Relaxed structures from a DFT study of Ni on Si's site at the perfect screw dislocation in Si (Fd-3m)

They can include metastable forms and reference structures, such as a clean host or a free molecule. Learned potentials proposed many of the starting structures, and made any amorphous part.

The defect in the dipole's cell (NiSi575), relaxed in r2SCAN:
576
Lattice="20.3435 -18.8596 1.9249 19.8426 18.8596 -1.9245 0 0 15.3992" pbc="T T T"
Si 28.892 9.809 -0.952
Si 13.274 8.995 -0.719
Si 26.661 9.057 -0.735
Si 13.274 6.633 -0.642
Si 15.499 9.782 -0.561
Si 24.411 13.004 -0.572
Si 17.764 5.879 -0.463
Si 24.445 5.916 -0.53
Si 19.973 9.04 -0.493
Si 22.196 9.842 -0.533
Si 15.494 12.14 -0.532
Si 22.187 12.201 -0.482
Si 19.984 6.683 -0.449
Si 17.716 12.937 -0.449
Si 17.794 3.524 -0.321
Si 17.694 15.292 -0.317
Si 19.907 16.104 -0.29
Si 13.572 -0.451 0.049
Si 15.737 0.367 -0.029
Si 39.05 0.386 0.01
Si 19.841 18.455 -0.042
Si 5.593 0.44 0.083
Si 28.806 0.544 0.335
Si 24.649 -3.505 0.39
Si 13.504 -2.811 0.359
Si 5.485 2.785 0.359
Si 34.532 3.483 0.403
Si 26.87 -2.694 0.529
Si 32.319 2.669 0.538
Si 11.318 -3.703 0.645
Si 7.718 3.51 0.607
Si 11.306 -6.023 0.721
Si 7.71 5.885 0.699
Si 29.144 -6.661 0.825
Si 30.014 6.673 0.859
Si 30.022 9.03 0.929
Si 9.054 -6.69 1.046
Si 9.925 6.656 1.043
Si 9.924 9.02 0.959
Si 31.354 -5.872 1.155
Si 31.347 -3.496 1.232
Si 27.762 6.01 1.183
Si 12.158 9.771 1.173
Si 25.55 9.839 1.24
Si 12.205 2.682 1.347
Si 27.748 3.695 1.262
Si 14.406 5.858 1.334
Si 25.546 12.206 1.302
Si 6.76 -2.667 1.382
Si 16.632 6.65 1.436
Si 23.329 6.702 1.406
Si 16.622 9.007 1.383
Si 23.32 9.059 1.374
Si 18.845 9.807 1.431
Si 14.377 12.916 1.386
Si 4.542 -3.491 1.504
Si 33.581 -2.791 1.528
Si 25.569 2.794 1.54
Si 14.425 3.497 1.487
Si 21.108 5.901 1.483
Si 18.832 12.164 1.473
Si 21.053 12.966 1.467
Si 10.287 -0.549 1.605
Si 18.919 2.737 1.638
Si 21.133 3.545 1.616
Si 21.022 15.32 1.608
Si 23.343 -0.381 1.922
Si 33.508 -0.449 1.855
Si 2.191 0.413 1.91
Si 12.407 0.357 1.883
Si 18.995 0.386 1.902
Si 25.507 0.436 1.851
Si 35.719 0.364 1.931
Si 16.787 -0.428 1.953
Si 6.67 -0.341 2.031
Si 19.154 -16.123 2.184
Si 21.367 -15.308 2.204
Si 21.28 -3.539 2.205
Si 16.831 -2.782 2.184
Si 23.49 -2.724 2.248
Si 21.346 -12.953 2.334
Si 19.088 -6.699 2.337
Si 21.306 -5.893 2.345
Si 14.62 -3.588 2.29
Si 35.662 2.708 2.275
Si 4.359 3.572 2.285
Si 16.885 -12.215 2.378
Si 23.565 -12.149 2.407
Si 16.877 -9.859 2.426
Si 23.565 -9.791 2.437
Si 19.098 -9.055 2.381
Si 14.631 -5.944 2.421
Si 14.664 -13.018 2.472
Si 25.789 -6.628 2.506
Si 10.154 -2.774 2.513
Si 12.414 -9.091 2.627
Si 25.784 -8.983 2.572
Si 12.417 -6.742 2.632
Si 28.04 -3.492 2.567
Si 31.158 3.489 2.574
Si 28.025 -5.86 2.689
Si 8.812 2.868 2.654
Si 31.154 5.852 2.708
Si 28.794 0.573 2.832
Si 8.707 0.561 2.932
Si 28.893 9.828 2.908
Si 7.935 -5.87 3.038
Si 11.058 5.852 3.037
Si 32.505 -6.738 3.077
Si 28.909 2.877 3.097
Si 7.946 -3.5 3.156
Si 30.25 -2.761 3.184
Si 11.061 3.485 3.18
Si 13.282 6.641 3.223
Si 26.661 6.719 3.168
Si 13.274 9.004 3.152
Si 26.663 9.074 3.152
Si 24.44 5.931 3.334
Si 15.502 9.784 3.294
Si 22.194 9.833 3.315
Si 15.493 12.14 3.326
Si 24.41 12.989 3.269
Si 34.71 -3.59 3.442
Si 17.758 5.871 3.386
Si 19.981 6.675 3.398
Si 19.97 9.032 3.354
Si 22.186 12.191 3.364
Si 17.712 12.941 3.408
Si 3.39 -2.723 3.488
Si 15.566 2.706 3.473
Si 17.786 3.514 3.526
Si 24.456 3.577 3.461
Si 17.685 15.297 3.544
Si 36.922 -2.785 3.552
Si 22.247 2.767 3.566
Si 19.898 16.106 3.569
Si 26.767 -0.337 3.728
Si 3.231 -0.382 3.829
Si 36.883 -0.433 3.801
Si 15.615 0.362 3.831
Si 22.292 0.417 3.833
Si 39.085 0.383 3.847
Si 19.816 18.455 3.849
Si 13.387 -0.456 3.932
Si 20.103 -0.401 3.86
Si 5.399 0.433 3.904
Si 32.509 0.36 3.88
Si 22.492 -16.097 4.103
Si 18.034 -15.343 4.146
Si 17.95 -3.568 4.124
Si 20.161 -2.754 4.1
Si 30.388 -0.547 4.115
Si 24.633 -3.489 4.233
Si 13.492 -2.802 4.209
Si 5.469 2.793 4.212
Si 18.009 -12.987 4.281
Si 24.686 -12.934 4.334
Si 20.229 -12.18 4.269
Si 20.221 -9.823 4.308
Si 22.442 -9.019 4.348
Si 15.755 -6.726 4.333
Si 22.436 -6.66 4.294
Si 17.972 -5.923 4.256
Si 26.851 -2.667 4.344
Si 34.523 3.489 4.26
Si 13.541 -12.24 4.443
Si 15.758 -9.083 4.367
Si 24.657 -5.851 4.386
Si 32.303 2.683 4.404
Si 26.909 -12.152 4.503
Si 13.54 -9.887 4.506
Si 26.909 -9.797 4.512
Si 11.26 -3.526 4.46
Si 7.655 3.684 4.494
Si 11.267 -5.901 4.558
Si 7.668 6.003 4.566
Si 29.143 -6.686 4.676
Si 30.021 6.651 4.699
Si 29.137 -9.044 4.754
Si 9.927 9.026 4.811
Si 30.021 9.014 4.772
Si 9.051 -6.668 4.907
Si 9.92 6.668 4.889
Si 31.397 -6.022 4.988
Si 31.414 -3.706 5.041
Si 27.806 5.884 5.043
Si 27.814 3.511 5.138
Si 12.155 9.781 5.054
Si 25.536 9.861 5.101
Si 6.771 -2.699 5.202
Si 12.215 2.652 5.226
Si 14.407 5.841 5.19
Si 16.625 9.003 5.235
Si 23.314 9.062 5.23
Si 25.532 12.218 5.162
Si 14.375 12.917 5.248
Si 4.55 -3.511 5.341
Si 14.434 3.476 5.345
Si 21.101 5.905 5.336
Si 16.632 6.643 5.288
Si 23.32 6.705 5.265
Si 18.849 9.805 5.28
Si 18.841 12.162 5.321
Si 21.063 12.968 5.314
Si 33.593 -2.813 5.371
Si 25.583 2.786 5.386
Si 8.689 0.532 5.454
Si 18.914 2.738 5.488
Si 21.126 3.549 5.471
Si 21.037 15.326 5.453
Si 33.658 -0.459 5.716
Si 6.569 -0.374 5.735
Si 18.985 0.386 5.741
Si 25.681 0.442 5.666
Si 16.79 -0.43 5.763
Si 23.461 -0.374 5.763
Si 2.184 0.41 5.818
Si 35.822 0.357 5.782
Si 12.304 0.325 5.878
Si 19.166 -16.126 6.032
Si 16.827 -2.782 6.027
Si 21.377 -15.317 6.052
Si 14.616 -3.592 6.136
Si 21.283 -3.532 6.057
Si 23.497 -2.718 6.101
Si 35.675 2.698 6.116
Si 4.354 3.571 6.143
Si 21.353 -12.96 6.183
Si 16.884 -12.212 6.23
Si 19.099 -9.051 6.234
Si 19.091 -6.695 6.191
Si 21.31 -5.888 6.196
Si 14.663 -13.015 6.331
Si 23.571 -12.157 6.257
Si 16.878 -9.855 6.278
Si 23.563 -9.801 6.286
Si 25.781 -6.658 6.347
Si 14.632 -5.948 6.263
Si 12.408 -9.09 6.45
Si 25.789 -9.019 6.414
Si 12.409 -6.732 6.435
Si 27.998 -3.507 6.377
Si 8.821 2.756 6.361
Si 31.13 3.475 6.446
Si 28.003 -5.872 6.526
Si 10.164 -2.883 6.507
Si 30.368 -0.597 6.608
Si 31.138 5.844 6.563
Si 10.268 -0.577 6.782
Si 28.892 9.81 6.752
Si 7.918 -5.865 6.899
Si 30.25 -2.901 6.869
Si 11.042 5.851 6.881
Si 32.498 -6.725 6.979
Si 7.916 -3.499 7.037
Si 11.03 3.482 7.003
Si 26.668 6.699 6.983
Si 13.278 8.982 7.004
Si 26.663 9.055 6.981
Si 28.926 2.733 7.068
Si 13.277 6.623 7.071
Si 15.502 9.778 7.144
Si 24.412 13.005 7.131
Si 17.764 5.878 7.239
Si 24.446 5.919 7.179
Si 19.974 9.039 7.208
Si 22.196 9.842 7.169
Si 15.499 12.136 7.176
Si 22.188 12.2 7.219
Si 34.695 -3.59 7.303
Si 3.413 -2.724 7.328
Si 15.583 2.71 7.333
Si 24.466 3.564 7.313
Si 19.984 6.682 7.253
Si 17.72 12.935 7.255
Si 36.906 -2.783 7.417
Si 22.252 2.763 7.413
Si 17.795 3.524 7.382
Si 17.697 15.29 7.387
Si 19.909 16.104 7.411
Si 32.375 0.301 7.586
Si 3.369 -0.38 7.685
Si 20.106 -0.401 7.699
Si 26.671 -0.377 7.7
Si 36.826 -0.438 7.716
Si 15.738 0.367 7.674
Si 22.323 0.413 7.659
Si 39.028 0.379 7.731
Si 19.843 18.455 7.663
Si 13.573 -0.451 7.75
Si 5.594 0.44 7.784
Si 20.158 -2.753 7.95
Si 28.805 0.493 7.935
Si 22.484 -16.095 7.968
Si 18.04 -15.342 7.99
Si 17.945 -3.563 7.973
Si 18.013 -12.988 8.128
Si 20.23 -12.182 8.115
Si 22.432 -6.668 8.144
Si 17.966 -5.92 8.106
Si 24.627 -3.513 8.078
Si 13.505 -2.811 8.061
Si 5.486 2.785 8.06
Si 34.523 3.463 8.097
Si 24.686 -12.933 8.195
Si 20.221 -9.827 8.157
Si 15.752 -9.083 8.218
Si 22.441 -9.023 8.196
Si 15.747 -6.725 8.185
Si 24.653 -5.869 8.23
Si 26.841 -2.705 8.203
Si 32.308 2.633 8.221
Si 13.526 -12.233 8.294
Si 11.319 -3.703 8.346
Si 7.718 3.511 8.308
Si 26.902 -12.132 8.402
Si 13.524 -9.868 8.354
Si 26.904 -9.781 8.39
Si 11.307 -6.023 8.422
Si 7.71 5.887 8.4
Si 29.133 -6.675 8.518
Si 29.139 -9.037 8.606
Si 30.022 6.659 8.556
Si 30.023 9.021 8.628
Si 9.055 -6.69 8.748
Si 9.925 6.66 8.744
Si 9.923 9.026 8.661
Si 31.347 -5.909 8.854
Si 31.331 -3.535 8.908
Si 27.787 5.954 8.894
Si 12.153 9.785 8.884
Si 25.55 9.841 8.947
Si 12.205 2.681 9.048
Si 27.795 3.617 8.975
Si 14.408 5.853 9.042
Si 25.546 12.207 9.005
Si 6.762 -2.666 9.082
Si 16.632 6.649 9.138
Si 23.329 6.702 9.112
Si 16.624 9.006 9.086
Si 23.321 9.06 9.077
Si 18.846 9.807 9.132
Si 14.375 12.926 9.086
Si 4.543 -3.49 9.204
Si 33.558 -2.798 9.226
Si 25.591 2.783 9.245
Si 14.425 3.493 9.191
Si 21.108 5.901 9.186
Si 18.836 12.163 9.174
Si 21.055 12.966 9.167
Si 10.287 -0.549 9.304
Si 18.921 2.736 9.341
Si 21.135 3.544 9.321
Si 21.026 15.321 9.307
Si 33.349 -0.472 9.596
Si 23.399 -0.381 9.647
Si 2.192 0.415 9.611
Si 12.406 0.356 9.583
Si 18.997 0.385 9.61
Si 25.588 0.431 9.58
Si 16.787 -0.43 9.656
Si 6.675 -0.34 9.73
Si 35.617 0.34 9.655
Si 19.147 -16.128 9.891
Si 21.361 -15.311 9.907
Si 21.282 -3.539 9.907
Si 16.833 -2.784 9.886
Si 21.343 -12.955 10.036
Si 19.088 -6.701 10.038
Si 21.307 -5.894 10.046
Si 14.62 -3.59 9.991
Si 23.497 -2.729 9.952
Si 35.632 2.686 9.981
Si 4.361 3.577 9.986
Si 16.879 -12.225 10.077
Si 23.563 -12.15 10.108
Si 16.874 -9.865 10.126
Si 23.563 -9.792 10.138
Si 19.095 -9.059 10.081
Si 14.631 -5.946 10.122
Si 14.657 -13.033 10.169
Si 25.782 -6.627 10.202
Si 28.007 -3.492 10.224
Si 10.154 -2.774 10.213
Si 12.414 -9.096 10.328
Si 25.783 -8.983 10.271
Si 12.417 -6.746 10.333
Si 31.166 3.466 10.268
Si 28.02 -5.862 10.38
Si 29.025 0.371 10.442
Si 8.813 2.869 10.354
Si 31.155 5.835 10.407
Si 8.71 0.563 10.632
Si 28.894 9.823 10.606
Si 7.935 -5.87 10.739
Si 30.182 -2.605 10.723
Si 11.058 5.856 10.737
Si 32.496 -6.715 10.79
Si 28.968 2.724 10.798
Si 26.668 9.058 10.848
Si 7.946 -3.5 10.857
Si 11.061 3.488 10.88
Si 13.28 6.647 10.924
Si 26.673 6.696 10.863
Si 13.272 9.013 10.853
Si 24.447 5.922 11.033
Si 15.501 9.789 10.993
Si 22.193 9.835 11.015
Si 15.491 12.146 11.023
Si 24.409 12.995 10.968
Si 34.703 -3.578 11.141
Si 17.758 5.871 11.086
Si 19.979 6.676 11.098
Si 19.971 9.033 11.055
Si 22.187 12.193 11.065
Si 17.713 12.943 11.105
Si 3.393 -2.72 11.186
Si 15.566 2.702 11.173
Si 17.784 3.514 11.226
Si 24.47 3.567 11.163
Si 17.688 15.299 11.24
Si 36.919 -2.783 11.25
Si 22.257 2.763 11.267
Si 19.901 16.107 11.266
Si 3.239 -0.379 11.525
Si 26.895 -0.381 11.465
Si 36.858 -0.431 11.493
Si 15.61 0.359 11.53
Si 22.313 0.413 11.539
Si 39.069 0.384 11.54
Si 19.824 18.457 11.533
Si 13.383 -0.458 11.631
Si 20.117 -0.404 11.56
Si 5.405 0.437 11.601
Si 32.217 0.27 11.672
Si 22.494 -16.094 11.804
Si 18.013 -15.358 11.848
Si 17.953 -3.57 11.826
Si 20.166 -2.756 11.803
Si 24.635 -3.501 11.935
Si 13.49 -2.803 11.909
Si 5.473 2.796 11.91
Si 17.996 -13 11.982
Si 24.69 -12.928 12.034
Si 20.219 -12.188 11.97
Si 20.216 -9.83 12.009
Si 22.439 -9.023 12.049
Si 15.755 -6.73 12.034
Si 22.434 -6.665 11.996
Si 17.972 -5.926 11.956
Ni 30.218 -0.715 11.99
Si 34.483 3.446 11.964
Si 13.539 -12.252 12.141
Si 15.755 -9.088 12.067
Si 24.657 -5.859 12.089
Si 26.861 -2.703 12.051
Si 32.24 2.635 12.133
Si 26.913 -12.141 12.203
Si 13.538 -9.896 12.206
Si 26.914 -9.783 12.213
Si 11.258 -3.527 12.16
Si 7.658 3.689 12.192
Si 11.266 -5.903 12.257
Si 7.671 6.01 12.265
Si 29.143 -6.654 12.371
Si 30.023 6.641 12.396
Si 29.144 -9.02 12.453
Si 9.928 9.042 12.507
Si 30.02 9.006 12.469
Si 9.051 -6.672 12.605
Si 31.367 -5.888 12.65
Si 9.923 6.68 12.587
Si 31.372 -3.511 12.69
Si 27.818 5.843 12.728
Si 12.145 9.83 12.732
Si 27.843 3.454 12.824
Si 25.535 9.863 12.79
Si 6.771 -2.697 12.901
Si 12.215 2.652 12.925
Si 14.408 5.84 12.886
Si 16.624 9.005 12.932
Si 23.315 9.062 12.926
Si 25.532 12.219 12.856
Si 14.371 12.932 12.938
Si 4.55 -3.507 13.041
Si 14.434 3.476 13.043
Si 21.101 5.905 13.032
Si 16.631 6.645 12.986
Si 23.32 6.704 12.959
Si 18.848 9.806 12.979
Si 18.84 12.164 13.019
Si 21.061 12.97 13.013
Si 33.592 -2.772 13.066
Si 25.601 2.768 13.083
Si 8.69 0.534 13.153
Si 18.912 2.737 13.184
Si 21.125 3.549 13.165
Si 21.036 15.327 13.151
Si 6.571 -0.372 13.434
Si 33.62 -0.418 13.417
Si 18.977 0.385 13.43
Si 25.736 0.426 13.367
Si 16.785 -0.433 13.457
Si 23.495 -0.38 13.46
Si 2.19 0.413 13.509
Si 35.804 0.371 13.464
Si 12.302 0.326 13.576
Si 19.161 -16.126 13.73
Si 16.826 -2.784 13.725
Si 21.374 -15.316 13.75
Si 14.615 -3.595 13.835
Si 21.292 -3.533 13.76
Si 23.51 -2.722 13.809
Si 35.671 2.706 13.816
Si 4.357 3.573 13.841
Si 21.353 -12.959 13.881
Si 16.867 -12.231 13.931
Si 19.093 -9.059 13.934
Si 19.089 -6.7 13.891
Si 21.31 -5.891 13.898
Si 14.64 -13.043 14.033
Si 23.572 -12.154 13.956
Si 16.869 -9.868 13.978
Si 23.567 -9.797 13.986
Si 14.63 -5.95 13.961
Si 12.407 -9.095 14.148
Si 25.794 -9.01 14.116
Si 12.407 -6.736 14.134
Si 25.79 -6.647 14.052
Si 28.022 -3.485 14.092
Si 8.822 2.758 14.059
Si 28.015 -5.852 14.235
Si 10.163 -2.883 14.206
Si 31.111 3.484 14.167
Si 31.133 5.851 14.271
Si 30.422 -0.451 14.386
Si 10.268 -0.576 14.482
Si 32.477 -6.656 14.647
Si 7.917 -5.865 14.597
Si 30.255 -2.775 14.589
Si 11.042 5.855 14.577
Si 7.915 -3.499 14.735
Si 11.031 3.485 14.7
Si 26.663 6.703 14.654
Si 28.909 2.756 14.809
Si 34.695 -3.575 14.992
Si 3.412 -2.723 15.027
Si 15.582 2.71 15.03
Si 24.463 3.561 14.999
Si 36.91 -2.777 15.108
Si 22.248 2.762 15.103
Si 32.428 0.345 15.342
Si 22.306 0.409 15.332
Si 3.367 -0.379 15.382
Si 20.094 -0.403 15.383
Si 26.691 -0.366 15.426
Si 36.855 -0.429 15.381
Si 20.156 -2.754 15.646
Si 22.487 -16.093 15.664
Si 18.038 -15.338 15.688
Si 17.944 -3.564 15.671
Si 18.012 -12.985 15.827
Si 20.23 -12.18 15.813
Si 22.437 -6.664 15.845
Si 17.965 -5.921 15.805
Si 24.69 -12.93 15.893
Si 20.222 -9.825 15.855
Si 15.75 -9.084 15.918
Si 22.443 -9.02 15.895
Si 15.746 -6.726 15.884
Si 24.66 -5.862 15.935
Si 13.522 -12.234 15.997
Si 26.905 -12.127 16.101
Si 13.523 -9.869 16.053
Si 26.909 -9.776 16.09
Si 29.144 -9.026 16.307
